Simulation summary

amorphous In-Ga-Zn oxide (In:Ga:Zn = 1:4:1), O atom (bonded to 1 In and 2 Ga; 3.49 Å from the defect) (the lower in coupling of 2 such) at interstitial H (charge -1; as a hydroxyl; nearest metals Ga at 2.3 Å, Ga at 2.5 Å, Ga at 2.5 Å, Ga at 2.9 Å and In at 3.3 Å) by LAK on r2SCAN geometries (remark: such values missed their lab check; a learned potential made the glass; metals trap two of the electrons, and in HSE06 such forms are almost never as stable as charge +1; includes a lasting rearrangement of the glass) => ¹⁷O C_Q 4.25 MHz
amorphous gallium-zinc oxide (1:1 Ga:Zn), O atom (bonded to 2 Ga and 2 Zn at 1.86 to 2.22 Å), melt-quench model no. 7, without defects by r2SCAN with semicore states (remark: such values missed their lab check; a learned potential made the glass) => ¹⁷O C_Q -2.98 MHz
Bi_3 cluster on the clean W-terminated WC(0001) surface, lowest-energy structure lying parallel to the surface by r2SCAN+rVV10 => smallest Bi-Bi separation within the cluster 3.55 Å, nearest-neighbor distance to a surface W atom 2.82 Å, net Bader charge of the cluster -0.57 e, cluster-projected net spin moment, Hirshfeld scheme 0.0 μ_B, E_adh, frozen free-cluster reference (positive = bound) 10.88 eV
ferroelectric Pca2_1 ZrO2(001) film sandwiched between N-terminated VN(111) electrodes under short-circuit conditions, 8-cation-layer film, NaCl-type VN coherently strained to it, single domain, atomically abrupt interfaces, cubic fluorite as the polarization reference by spin-polarized r2SCAN+rVV10 on geometries relaxed without spin (remark: the same calculation in HSE06 missed its lab check; the electrode is strained by up to 5.0%; an electrode reconstructed) => p-type SBH (polarization into the interface) 1.59 eV